{"compound": "TiTa2C2", "space_group": "C2/c, #15", "system": "isolated Cu solute atom", "method": "r2SCAN", "heat of solution of Cu [eV]": 2.72, "heat of solution of Cu at saturation [eV]": 2.72, "change of volume by one atom of Cu [Å³]": -1.9, "excess of the heat at saturation over that from the element [eV]": 0.00}